First-principles data

Compound  Symmetry  Functional  Mean atomic volume [Å^3/atom]
Sr2GaOsO6  P4/mmm  r²SCAN  12.0
2H-NaTaS₂  -  r²SCAN  17.6
cesium potassium platinum telluride CsKPt₂Te₄  Cm  PBE  36.2
RuTeSe  P2/m  r²SCAN  21.0